compound, functional, d_N–H of the adsorbed species [angstrom], d_Mo–O of the adsorbed species [angstrom]
MoO(NH)Cl3 adsorbed on Mo/N-terminated β-Mo2N(001), rev-vdW-DF2, 1.02, 1.84